Calculated properties

At the r2SCAN+rVV10 level, ethyl alcohol adsorbed on an uncovered platinum (111) surface (non-dissociative adsorption, θ = 0.94 nm⁻²) shows a Bader net charge on the adsorbed molecule or its fragments of 0.11 e and a Δφ upon adsorption of -0.91 eV.

According to HSE06 on r2SCAN+rVV10 geometries, orthorhombic Pca2₁ HfO2 with Zr on 50% of cation sites, the dopants ordered in consecutive neighbouring cation planes perpendicular to the polar phase's a axis (stress-free Hf16Zr16O64 supercell, lowest-barrier unconstrained polarization reversal pathway found in 32 f.u.) has a calculated band gap Eg (at the transition state) of 5.56 eV.

At the r2SCAN+rVV10 level, the band of the bend of NH bonded to two Si (mixed with the antisymmetric Si-N stretch of NH bonded to two Si; 9 modes per cell) on β-Si3N4(0001) with 6.0 Cl and 6.0 NH per nm² (computational cell 1.5 nm² in area) (remark: such values missed their lab check in r2SCAN+rVV10) shows a harmonic vibrational frequency of the band's lowest mode of 1180 cm^-1, a harmonic wave number of the uppermost mode in the band of 1206 cm^-1, a harmonic vibrational frequency for an electric field normal to the surface of 1206 cm^-1 and a harmonic wavenumber for an electric field parallel to the surface of 1186 cm^-1.

According to LDA, wz-AlN (-2% biaxial strain in the (0001) plane of the film) (remark: the same calculation in r2SCAN+rVV10 missed its lab check) has a k_t² of 4.6 %.

At the r2SCAN on r2SCAN+rVV10 geometries level, a Cl atom (bonded to 3 Ru of the surface; one of 2 alike) of reacted GeCl4 (split into Cl2Ge (on O and Ru) and 2 × Cl (on Ru)) on Ru(0001) surface with a 1/4 ML p(2×2) oxygen adlayer in hcp hollow sites (areal coverage of 0.99 per square nanometer) (remark: other products may be lower) shows a ground-state q_Bader(Cl) of -0.41 e, a Bader charge on Cl in the core-hole state, including the charge of the hole of 0.01 e and an adsorbate's uptake of Bader electrons in response to core ionisation (overstates the charge transfer) of 0.64.

According to PBEsol on r2SCAN+rVV10 geometries, an unsupported (11-20) slab of corundum-type α-Ga2O3 (space group R-3c) containing 6 cation layers (hkl in the 5.0 × 5.0 × 13.4 Å cell setting, 2 H2O/39 Å² adsorbed on each face) (remark: the same calculation in r2SCAN+rVV10 missed its lab check) has a γ_surf (mean of both faces, relative to the crystal and free H2O at 0 K) of 0.21 J m-2 and a binding energy per adsorbed H2O relative to the pristine film (negative for favorable binding) of -1.507 eV.

At the HSE06 level, a C dangling bond (backed by three Si, a C adatom over a second-layer C) near the interface of SiO2 on the polar faces of 4H-SiC (0.4 Å into the amorphous SiO2 from interface 1, the Si face, (0001), of 4H-SiC against SiO2) (remark: one site in one model) shows a net spin magnetic moment in charge state 0 of 1 μB, a nearest-neighbour distance of the C atom (C–Si), q = 0 of 1.985 Å, a Q(C) from IAO analysis, charge state 0 of -0.69 e and a highest Hirshfeld atomic spin density, on C, q = 0 of 0.69 μB.

According to HISS, H interstitial near the amorphous HfO2/amorphous SiO2 interface (4.0 Å from interface 2 in a-SiO2, bonded to 1 O for q = +1 and to 1 Si for q = -1, EF at the VBM of a-HfO2, relative to H2 molecules) (remark: one site in one model; includes a wider rearrangement of the stack; its depth differs with its charge; not checked against measurements) has a defect formation energy in charge state -1 of 6.02 eV.

At the B2GP-PLYP-D3(BJ)//ωB97X-D3(BJ) level, the ionizing electron–AlH(OH)2 collision in the gas phase that yields the AlH(OH) cation, a neutral OH fragment and 2 free electrons (remark: not checked against measurements) shows a reaction threshold energy from thermochemistry at 0 K of 12.56 eV.

At the DD-RSH-CAM level, boron-site strontium in h-boron nitride [No. 194] (remark: this method missed its lab check on levels) shows a zero-phonon line energy E_ZPL for capture of an electron by the defect with charge 0 of 3.77 eV, a Franck–Condon shift for electron capture at charge 0 of 0.85 eV, a mean energy of the phonons coupled to electron capture by a center of charge 0 of 127 meV, a configuration-coordinate crossing-point barrier for electron capture by the 0 charge state of 2.52 eV, an emission peak energy for radiative electron capture in charge state 0 of 2.92 eV and a 300 K emission peak width (FWHM) for capture of a CBM electron by the 0 charge state of 0.78 eV.

According to RPBE on r2SCAN geometries, Ir on Ru's site in amorphous Ru50Zr50 (mean over sites) (remark: the same calculation in r2SCAN missed its lab check; a learned potential made the glass; sites were chosen for an easy hop of the host's atom) has an activation energy offset from ruthenium self-diffusion by vacancy hopping (migration energy difference minus vacancy binding energy) of 0.08 eV.

At the PBE0-D3(BJ) level, gaseous Pb(OH)3 shows a dipole moment of 2.07 D, a HOMO energy level of -7.47 eV, a calculated HOMO–LUMO gap of 2.76 eV, a zero-point correction of 97.7 kJ/mol, a standard molar entropy at 298 K of 369 J/(mol K) and a harmonic vibrational frequency of the most intense IR band of 3854 cm^-1.

At the r2SCAN+rVV10//rev-vdW-DF2 level, AlH(CH3)2 adsorbed on the Al-terminated (110) surface of γ-TiAl (remark: the same calculation in rev-vdW-DF2 missed its lab check on binding energies; the slab's lower magnetic state isn't used) shows a ΔG_ads (harmonic approximation, 200 °C, 10 Pa) of -0.46 eV, a ΔG_ads (harmonic approximation, 300 °C, 10 Pa) of -0.18 eV and a ΔG_ads (harmonic approximation, 400 °C, 10 Pa) of 0.09 eV.

According to r2SCAN, the coherent interface of Ir(111) with Ru(0001) (near-coincidence match 1:1, rotated through 0°, Ru layer strained in plane by 0.5% and 0.5%) (remark: an idealized interface) has a lowest formation energy of an interfacial Ir vacancy (against bulk Ir) of 1.76 eV and a lowest formation energy of an interfacial Ir interstitial (against bulk Ir) of 8.76 eV.

According to rev-vdW-DF2, the band of the bend of CH bonded to two C and Hf (the 5th highest in wavenumber of 6 such; 2 modes per cell) at the reacting site after the step O-H* + O-Hf(C5H5)(NMe2)2* → (O)2Hf(C5H5)(NMe2)* + HNMe2 (earlier: HfCp(NMe2)3 binds at O-H and loses NMe2 as HNMe2) on amorphous SiO2 with 4.1 OH/nm² (computational cell 1.5 nm² in area) (remark: such values missed their lab check in r2SCAN+rVV10; one small patch, and a learned potential made the glass; the product may have lower forms) has an intensity-weighted average harmonic wavenumber of 891 cm^-1.

At the r2SCAN ΔSCF level, an O atom (of a hydroxyl; neighbours In at 2.18 Å (which has 5 O), In at 2.30 Å (5 O), In at 2.35 Å (6 O); H at 0.977 Å; 0.98 Å from the defect) at interstitial H (charge +1; as a hydroxyl; nearest metals In at 2.6 Å, In at 2.6 Å, In at 2.7 Å, Ga at 2.8 Å and Ga at 2.8 Å) in amorphous InGaZnO4 of low density (5.53 g/cm³) (remark: a learned potential made the glass; includes a lasting rearrangement of the glass; without the cell's charged background, about 0.2 eV higher per unit of positive charge) shows an O 1s chemical shift in binding energy, referenced to the average of all O sites in the defect-free film of 1.41 eV.

At the HSE06 on r2SCAN+rVV10 geometries level, an R-stacked bilayer of trigonal prismatic WS2 with the top-layer anions directly above the bottom-layer metal atoms (in-plane lattice strained +1% along both axes, site letters run upward, cations lowercase and anions uppercase) (remark: not checked against measurements) shows a splitting between the two highest valence bands at K of 56 meV and an atom-averaged electrostatic potential of the upper layer minus that of the lower layer of -50.3 mV.

According to HSE06 on r2SCAN geometries, the C recoil in cubic silicon carbide [No. 216] (single 24.8 eV recoil event in a 184-atom cell at 0 K, 4-fold Si coordination, launched ~3° from [110] and 33° from the vector to a bonded neighbour, initial line of flight passing 0.2 Å from the C atom 3.1 Å ahead) (remark: not checked against measurements) has an excess potential energy ΔE_pot over the pristine lattice at the trajectory's highest-energy snapshot of 21.37 eV.

At the transition-state theory on optB88-vdW//r2SCAN+rVV10 level, MoCl5 adsorbed on a full inhibitor layer of butylphosphonic acid (bound by BuPO3H2 + OH* → PC4H10O3* + H2O; 4.5 per nm²), less one molecule per cell, on hydroxylated m-ZrO2(-111), bridging OH coverage 4.5 nm⁻² (1.33 nm² of surface per supercell) (remark: not checked against measurements; the reference layer relaxed to a lower form; with estimated vibrations) shows an Arrhenius activation energy of molecular desorption at 400 °C of 0.77 eV, a lg(k_des/s⁻¹), molecular desorption, T = 250 °C of 9.1, a lg(k_des/s⁻¹), molecular desorption, T = 400 °C of 10.8 and a lg(k_des/s⁻¹), molecular desorption, T = 550 °C of 11.8.

According to r2SCAN with HSE06 band edges, F on O's site in α-TeO2 [P41212] (remark: this method missed its lab check) has a q_max (stable charge states) of 1 e and a q_min (lowest stable charge state) of -1 e.

At the ωB97M-V//ωB97X-D3(BJ) level, the gas-phase dissociation GaH3(NCMe)⁻ → GaH2(NCMe)⁻ (as loosely held pieces) + H (NCMe: acetonitrile) (remark: not checked against measurements) shows a ΔE of dissociation at 0 K of 2.46 eV.

At the LDA level, rutile TiO2 ((110) film at -3% biaxial strain, space group C2/m, the ideal rutile cell's axes a ≤ b) (remark: the same calculation in r2SCAN+rVV10 missed its lab check; functionals give different space groups; r2SCAN+rVV10 missed a lab check of how strain shifts anatase's soft mode; undoped rutile TiO2 comes out much too soft) shows a frequency of the soft mode polarized along a of 121 cm^-1, a frequency of the b-polarised soft phonon of 121 cm^-1, a soft-mode wavenumber along c of 115 cm^-1, a soft-mode fraction of the ionic dielectric constant along a of 0.18, a fractional soft-mode contribution to ε_ion along b of 0.22 and a proportion of the ionic dielectric response along c arising from the soft phonon of 0.41.

According to a mean-field microkinetic model on r2SCAN+rVV10//rev-vdW-DF2 (worse than guessing on published processes), thermal rhodium ALD on Rh(111) with CpRh(ethylene)2 pulsed first and H2O second (doses: 10 Pa for 2 s then 100 Pa for 10 s, with 5 s purges) (remark: this model missed its lab check; the model has no sink for the precursor's carbon, so any that stays limits growth; the slab's lower magnetic state isn't used; self-limited growth) has a net growth per cycle of rhodium at a deposition temperature of 400 °C of 2.2 atoms/nm².

According to r2SCAN+rVV10, wurtzite AlN with Be on 16.7% of the cation sites and Ti on 16.7% of the cation sites (stress-free, one quasi-random Al32Be8Ti8N48 cell) has a mean Z*⊥(Al), perpendicular to c of 2.64 e, an average Born effective charge of Al, ∥ c of 2.82 e, a mean Z*⊥(Be), perpendicular to c of 1.86 e, an average Born effective charge of Be, ∥ c of 1.93 e, a mean Z*⊥(Ti), perpendicular to c of 3.47 e and an average Born effective charge of Ti, ∥ c of 3.99 e.

At the PBEsol on rescaled r2SCAN geometries level, an unsupported 1.43-nm-thick nanosheet with (0001) faces, made of hexagonal molybdenum phosphide [No. 187] (9-atomic-layer slab with two Mo-terminated surfaces) (remark: this method missed its lab check on elements' work functions) shows a work function of 4.17 eV.

According to rev-vdW-DF2, an adlayer of NH3 on the Al-terminated (110) surface of Al3Ti (slab area 1.4 × 10⁻¹⁴ cm² per cell) (remark: at best metastable in rev-vdW-DF2) has an eΦ at an adsorbate coverage of 5.7 per nm² of 2.23 eV and a Bader net charge per adsorbed species (mean) at 5.7/nm² of -0.20 e.

At the HSE06 level, interstitial H in diamond-cubic Ge [Fd-3m] (charge -1) (remark: from a small supercell, whose images affect the defect strongly) shows a d(H–Ge) for the 8th–10th nearest Ge atoms of 2.96 Å and a H–Ge stretching force constant for the 8th to 10th nearest Ge atoms of 0.1 eV/Å².

According to r2SCAN+rVV10, individual Mg atom on a free-standing 1H-MoSe2 membrane with a single-atom Mo vacancy (remark: this method missed its lab check) has a depth of the deepest binding site below the free-atom energy (positive if bound) of 5.06 eV, an adsorption energy at the most stable site relative to bulk Mg, negative if more stable than the bulk of -3.25 eV and an energy of the most strongly bound site measured from the adatom state on the pristine sheet of -4.63 eV.

At the ωB97X-D3(BJ) level, gaseous SiH(NEt2)2 (name: bis(diethylamido)hydridosilicon) shows a lowest Hirshfeld spin population on one diethylamido ligand of 0.10 and a highest Hirshfeld spin population on one diethylamido ligand of 0.16.

At the PBEsol on HSE06 geometries level, an aluminum vacancy in alpha-aluminium oxide [No. 167] (charge +1, spin 1, about C1 symmetry, nucleus: Al with 6 O at 1.81 to 2.00 Å, 1.93 Å from the atom with the most spin) (remark: the state is in doubt) shows a ²⁷Al quadrupolar coupling constant of 4.32 MHz and a spin density integrated over the atom's Voronoi cell of -0.004 electrons.

According to spin-polarized r2SCAN+rVV10 on geometries relaxed without spin, a wurtzite-phase AlN (0001) layer between two grounded C-terminated TiC (111) contacts (8 cation layers, mismatch taken up by straining the rock-salt TiC, abrupt interfaces, no domain walls) (remark: the same calculation in HSE06 missed its lab check) has a φBn at the interface where P points from the electrode into the film of 1.36 eV, an n-type SBH (polarization into the interface) of 4.02 eV, a hole injection barrier at the electrode from which the polarization points away of 3.64 eV and an EF − EV at the interface that the polarisation points towards of 0.98 eV.

According to optB88-vdW//rev-vdW-DF2, an adlayer of C6H6 on Si-terminated tetragonal WSi2(112) (1.24 nm² cell) (remark: not checked against measurements) has an E_ads per adsorbate at 0.8 nm⁻² (average, negative = bound) of -0.99 eV and an E_ads per adsorbate at 1.6 nm⁻² (average, negative = bound) of -0.92 eV.